Computed values

Calculations on CaSi₂Sr₄ [Pmc2₁] with DFT-r2SCAN (remark: the magnetic order is undecided) yield a largest atomic moment of 0.15 μB, a magnetisation of 0.02 T and a size of the spin polarisation at Fermi level of 48 %.

Calculations on O₅Y₄ [P2] with DFT-r2SCAN (remark: the magnetic order is undecided) yield a largest atomic moment of 0.70 μB, a magnetisation of 0.02 T and a lead of parallel spins over the best other order of 0.0 meV per magnetic atom.

With DFT-r2SCAN, we obtain for FeSc [P6/mmm] a largest atomic moment of 2.27 μB, a magnetisation of 0.00 T, a size of the spin polarisation at Fermi level of 0.00 % and a lead of parallel spins over the best other order of -7 meV per magnetic atom.

Calculations on Mn2HfSi2O9 [Cm] with r2SCAN+U+rVV10 yield a largest atomic moment of 3.26 μB, a magnetisation of 0.00 T and a lead of parallel spins over the best other order of -17.2 meV per magnetic atom.

Calculations on FeInMg₃N₄ [P4̄2m] with DFT-r2SCAN yield a largest atomic moment of 3.32 μB, a magnetisation of 0.00 T and a lead of parallel spins over the best other order of -33 meV per magnetic atom.

With r2SCAN+rVV10, we obtain for AlGaNiS₄ [Imma] a largest atomic moment of 1.38 μB, a magnetisation of 0.00 T and a lead of parallel spins over the best other order of -44.8 meV per magnetic atom.

Calculations on CFeO₄Tl [Pnma] with DFT-HSE06 yield a largest atomic moment of 3.87 μB, a magnetisation of 0.00 T and a lead of parallel spins over the best other order of -100 meV per magnetic atom.

Calculations on Ag₂HfIrO₅ [P2₁/c] with DFT-r2SCAN (remark: the magnetic order is undecided) yield a largest atomic moment of 0.61 μB, a magnetisation of 0.19 T, a size of the spin polarisation at Fermi level of 51 % and a lead of parallel spins over the best other order of 2 meV per magnetic atom.

Calculations on CrGa₂Ru₃ [P3̄m1] with DFT-r2SCAN yield a largest atomic moment of 2.52 μB, a magnetisation of 0.24 T, a size of the spin polarisation at Fermi level of 32 % and a lead of parallel spins over the best other order of 7 meV per magnetic atom.

Calculations on GeMoO₆Ti [Pc] with DFT-HSE06 yield a largest atomic moment of 0.60 μB and a magnetisation of 0.00 T.

Calculations on Fe2AuAs [Pnma] with r2SCAN+rVV10 (remark: the magnetic order is undecided) yield a largest atomic moment of 2.95 μB, a magnetisation of 1.01 T, a size of the spin polarisation at Fermi level of 43 % and a lead of parallel spins over the best other order of 3 meV per magnetic atom.

Calculations on Ca₃Co₂N₄NaNi₂ [Cmm2] with DFT-PBEsol yield a largest atomic moment of 0.96 μB, a magnetisation of 0.00 T, a size of the spin polarisation at Fermi level of 0.00 % and a lead of parallel spins over the best other order of -46 meV per magnetic atom.